Computed values

interstitial Si near the interface of SiO2 on Si3N4, 1.8 Å into the amorphous SiO2 from interface 1, bonded to 1 N + 2 O + 1 Si at charge +2, bonded to 2 O + 2 Si at charge 0 by HSE06 (remark: one site in one model) -> net spin magnetic moment in charge state +1 1 μB, Si–O bond length, the shortest bond of the Si atom, in charge state +1 1.606 Å, IAO charge of the Si atom, charge state +1 0.80 e, largest Hirshfeld atomic magnetic moment, on Si, in charge state +1 0.55 μB
N_O defect near the interface between amorphous HfO2 and the amorphous InGaZn4O7 beneath it, 1.9 Å into the amorphous InGaZn4O7 from interface 2, at a site bonded to 1 Ga + 1 In + 2 Zn by HSE06 (remark: one site in one model) -> net spin magnetic moment in charge state +1 0.00 μB, N–O bond length, the shortest bond of the N atom, in charge state +1 1.565 Å, IAO charge of the N atom, charge state +1 -0.92 e
one B atom on free-standing monolayer h-BN with a four-atom hole (one N and its three neighbours) whose 6 rim atoms are replaced by O, at the transition state for passing through by RPBE-D3(0) on r2SCAN+rVV10 geometries (remark: the top is that of leaving the landing site, not of the opening itself; changing places with one of the sheet's atoms may be far easier) -> total magnetization 1 μB
vacant Ge site near the boundary between GeO2 and a Ge(001) substrate, 3.5 Å into the Ge from interface 1, at a site bonded to 4 Ge by HSE06 (remark: one site in one model) -> net spin magnetic moment in charge state 0 0.00 μB, shortest Ge–Ge internuclear distance across the vacancy with defect charge q = 0 2.89 Å
one N atom on free-standing monolayer h-BN with a four-atom hole (one N and its three neighbours) whose 6 rim atoms are replaced by O, where it lands by HSE06-D3(BJ) on r2SCAN+rVV10 geometries -> total magnetization 3 μB, calculated E_gap(Γ) for a sheet supercell of 68 atoms 4.92 eV
interstitial oxygen near the interface between amorphous SiO2 and amorphous InGaZnO4 in model 2, 4.0 Å into the amorphous InGaZnO4 from interface 2, bonded to 2 In + 1 Zn at charge +2, bonded to 2 In + 1 Zn at charge -2 by HSE06 (remark: one site in one model; the defect moves or rebonds away from this site) -> net spin magnetic moment in charge state +2 2 μB, O–Zn bond length, the shortest bond of the O atom, in charge state +2 2.128 Å, IAO charge of the O atom, charge state +2 -0.59 e, largest Hirshfeld atomic magnetic moment, on O, in charge state +2 0.77 μB
near-interface Ga dangling bond (N3 backbonds) + SH, SiO2 on polar GaN, 0.6 Å into the GaN from interface 1, the Ga face, (0001), of GaN against SiO2 by HSE06 (remark: one site in one model; the passivant also bonds to other atoms; its depth differs with its charge) -> net spin magnetic moment in charge state 0 0.00 μB
undercoordinated C site (one dangling bond, three bonds to Si) occupied by Al instead of C near the interface of SiO2 on {0001}-oriented 4H-SiC, 0.9 Å into the 4H-SiC from interface 2, the C face, (000-1), of 4H-SiC against SiO2 by HSE06 (remark: one site in one model) -> net spin magnetic moment in charge state 0 0.00 μB, Al–O bond length, the shortest bond of the Al atom, in charge state 0 2.089 Å, IAO charge of the Al atom, charge state 0 0.23 e
an O vacancy near the interface of amorphous SiO2 on β-Ga2O3(010), 4.3 Å into the amorphous SiO2 from interface 1, at a site bonded to 2 Si by HSE06 (remark: one site in one model) -> net spin magnetic moment in charge state 0 0.00 μB, shortest Si–Si internuclear distance across the vacancy with defect charge q = 0 2.35 Å
silicon dangling bond back-bonded to three N atoms with an H atom added, near the interface of Si3N4 on GaN(1-100), 4.5 Å into the amorphous Si3N4 from interface 1 by HSE06 (remark: one site in one model) -> net spin magnetic moment in charge state 0 0.00 μB
Al_Si defect near the interface of Si3N4 with the polar faces of Al0.25Ga0.75N, 0.8 Å into the amorphous Si3N4 from interface 2, the N face, (000-1), of Al0.25Ga0.75N against Si3N4, at a site bonded to 4 N by HSE06 (remark: one site in one model) -> net spin magnetic moment in charge state -1 0.00 μB, Al–N bond length, the shortest bond of the Al atom, in charge state -1 1.789 Å, IAO charge of the Al atom, charge state -1 1.05 e
Al vacancy near the pseudomorphic Al0.5Ga0.5N/GaN(0001) interface, 6.0 Å into the Al0.5Ga0.5N from interface 2, the N face, (000-1), of GaN against Al0.5Ga0.5N, at a site bonded to 4 N by HSE06 (remark: one site in one model; the defect moves or rebonds away from this site) -> net spin magnetic moment in charge state +4 1 μB, shortest N–N internuclear distance across the vacancy with defect charge q = +4 1.26 Å, largest Hirshfeld atomic magnetic moment, on N, in charge state +4 0.75 μB
Ge on Si's site near the interface of pseudomorphic Si0.75Ge0.25 on Si(001), 7.5 Å into the Si from interface 1, at a site bonded to 4 Si by HSE06 (remark: one site in one model) -> net spin magnetic moment in charge state 0 0.00 μB, Ge–Si bond length, the shortest bond of the Ge atom, in charge state 0 2.393 Å, IAO charge of the Ge atom, charge state 0 -0.09 e
an O vacancy with added NH near the interface of orthorhombic HfO2(100) on amorphous SiO2, 0.7 Å into the orthorhombic HfO2 from interface 1 by HSE06 (remark: one site in one model) -> net spin magnetic moment in charge state +1 1 μB, largest Hirshfeld atomic magnetic moment, on N, in charge state +1 0.69 μB
Si adatom defect in free-standing monolayer InSe by HSE06 (remark: the same atoms are lower as another defect; such sites, shapes and spins missed their lab check) -> total spin moment, charge state +2 0.0 μB, distance from Si to the nearest Se atom, charge state q = +2 2.54 Å, Si atom height h relative to the outer atomic plane of the sheet at charge +2 1.34 Å, Bader charge of the Si atom in charge state +2 0.98 e, total spin moment, charge state +1 1 μB, distance from Si to the nearest Se atom, charge state q = +1 2.52 Å
vacant O site near the junction of HfO2 with the (001) surface of Ge, 1.1 Å into the amorphous HfO2 from interface 2, the lower (001) face of Ge against HfO2, at a site bonded to 1 Ge + 1 Hf by HSE06 (remark: one site in one model) -> net spin magnetic moment in charge state -2 0.00 μB, shortest Ge-Hf internuclear distance across the vacancy with the defect in charge state -2 3.31 Å